- La3InO3 (space group C2/m): r²SCAN absorptive part ε2 of the interband dielectric function averaged from 800 to 2500 nm 5.9
- orthorhombic Zr3Cu4Sn4 (space group Immm): r²SCAN absorptive part ε2 of the interband dielectric function averaged from 800 to 2500 nm 23
- monoclinic Th4SiPTe2 (space group P2/m): r2SCAN+rVV10 absorptive part ε2 of the interband dielectric function averaged from 800 to 2500 nm 18
- hexagonal Sc3Ni2PdGa3 (space group P-62m): r²SCAN absorptive part ε2 of the interband dielectric function averaged from 800 to 2500 nm 27
- D019 Ti3Ga (space group P63/mmc): r²SCAN absorptive part ε2 of the interband dielectric function averaged from 800 to 2500 nm 49
- hexagonal CaRu2Ga3 (space group P6/mmm): r²SCAN absorptive part ε2 of the interband dielectric function averaged from 800 to 2500 nm 27
- HfFe6Ge6 (space group P6/mmm): r²SCAN absorptive part ε2 of the interband dielectric function averaged from 800 to 2500 nm 43
- Ba6Se3SCl2 (space group C2/m): r2SCAN+rVV10 absorptive part ε2 of the interband dielectric function averaged from 800 to 2500 nm 0.27